According to PBEsol, a substitutional Ge impurity at the Pb site in Th5Pb3 (P6_3/mcm) (1 in 12) has a near-Fermi-level density of states (DOS, window half-width ≈ 0.4 eV) of 0.956 states/eV per atom.